Computed values

Within r2SCAN+rVV10, the reaction O-H* + Ru(C6H6)(chd) → O-Ru(C6H6)(chd·H)* (Ru(C6H6)(chd) = (benzene)(1,3-cyclohexadiene)ruthenium) at a full inhibitor layer of (dimethylamino)trimethylsilane (bound by SiMe3(NMe2) + H* → SiC3H9* + C2H7N; 2.8 per nm²) on amorphous SiO<sub>2</sub> with 4.1×10¹⁴ OH/cm² (supercell area of 1.45 nm²) (remark: a spectator ligand has slipped on or left its metal; one patch of a glass that a learned potential made; the slab has a lower form) is found to have a reacting H-C distance at the transition state of 1.66 Å, a reacting Ru-O distance at the transition state of 2.32 Å, a reacting O-H distance at the transition state of 1.49 Å and a reacting Ru-C distance at the transition state of 2.17 Å.

Within r2SCAN+rVV10, the reaction N-H* + Ru(PhEt)(Et-chd) → N-Ru(Et-chd)(PhEt·H)* (Ru(PhEt)(Et-chd) = (1-ethyl-1,4-cyclohexadiene)(ethylbenzene)ruthenium) at a full inhibitor layer of acetic acid (bound by AcOH + NH2* → C2H3O2* + NH3; 4.3 per nm²), less one molecule per cell, on amorphous Si<sub>3</sub>N<sub>4</sub>, surface groups: 4.3 NH<sub>2</sub>/nm² + 4.3 NH/nm² (supercell area of 1.16 nm²) (remark: a spectator ligand has slipped on or left its metal; an unconfirmed saddle; one patch of a glass that a learned potential made; the slab has a lower form) is found to have a reacting H-C distance at the transition state of 2.21 Å, a reacting Ru-N distance at the transition state of 2.16 Å, a reacting N-H distance at the transition state of 1.57 Å and a reacting Ru-C distance at the transition state of 2.14 Å.